- clean p(2×2)-reconstructed Si0.5Ge0.5(100) surface with asymmetric dimers, Zn atom (bonded to 2 C, and to Ge of the surface) of intact adsorbed ZnEt2, coverage = 0.82/nm2: PBEsol ΔSCF on r2SCAN+rVV10 geometries (remark: not checked against measurements; one random arrangement of the alloy; at best metastable, as a reacted form is lower) chemical shift of the Zn 2p3/2 binding energy relative to Zn bonded to 2 C in gaseous ZnEt2 -2.18 eV